DFT results

According to r2SCAN, HfFeGe2 in Pbam has a magnetic moment of 0.0 μB per atom.
According to r2SCAN+rVV10, Ho2ZnSb4 in P-4m2 (remark: 4f moments left out) has a magnetic moment of 0.0 μB per atom.
At the r2SCAN level, CaAu2Cd5 in Immm shows a magnetic moment of 0.0 μB per atom.
According to r2SCAN+rVV10, ordered TiGe0.25Si1.75 in P-1 has a magnetic moment of 0.0 μB per atom.
At the r2SCAN level, MgRuSn2 in Cmcm (remark: the magnetic order is undecided) shows a magnetic moment of 0.1 μB per atom.
According to r2SCAN+U, Li4Ni3V2Sb3O16 in Cm (remark: the magnetic order is undecided) has a magnetic moment of 0.2 μB per atom.
At the revTPSS level, Ti2Ni3Cu3 in R32 shows a magnetic moment of 0.0 μB per atom.
At the r2SCAN level, NaCa3Pd8 in R3m shows a magnetic moment of 0.0 μB per atom.
According to r2SCAN, NaNb3O8 in P21/c has a magnetic moment of 0.0 μB per atom.
According to r2SCAN, Ca3Pd7B2 in R-3m has a magnetic moment of 0.0 μB per atom.
At the r2SCAN level, SrMgH4 in Cmc21 shows a magnetic moment of 0.0 μB per atom.
At the HSE06 level, Ho12Si5S28 in P1 (remark: 4f moments left out) shows a magnetic moment of 0.0 μB per atom.
According to r2SCAN+rVV10, CaBi3O6 in C2/c has a magnetic moment of 0.0 μB per atom.
According to r2SCAN, GaAl3 in Pm-3m has a magnetic moment of 0.0 μB per atom.
According to HSE06+D3, beta-SnS has a magnetic moment of 0.0 μB per atom.
At the r2SCAN level, Hf8C2N3 in C2/m shows a magnetic moment of 0.0 μB per atom.
At the r2SCAN level, ordered Ba0.5Ca0.5S in P4/mmm shows a magnetic moment of 0.0 μB per atom.
At the r2SCAN+U level, tetragonal Sr2NiMoO6 shows a magnetic moment of 0.0 μB per atom.
According to r2SCAN+rVV10, inverse trirutile Mn2TeO6 in P42/mnm has a magnetic moment of 0.0 μB per atom.
At the r2SCAN level, ordered ScIn0.75Al0.25 in Im-3m (remark: the magnetic order is undecided) shows a magnetic moment of 0.0 μB per atom.
At the r2SCAN+rVV10 level, BaTaS3 in P63/mmc shows a magnetic moment of 0.0 μB per atom.
At the r2SCAN level, KZnAs in P4/nmm shows a magnetic moment of 0.0 μB per atom.
At the r2SCAN level, Ti5Mn4Cu in P4/mmm (remark: the magnetic order is undecided) shows a magnetic moment of 0.0 μB per atom.
At the r2SCANh level, InGa24Al7N32 in P1 shows a magnetic moment of 0.0 μB per atom.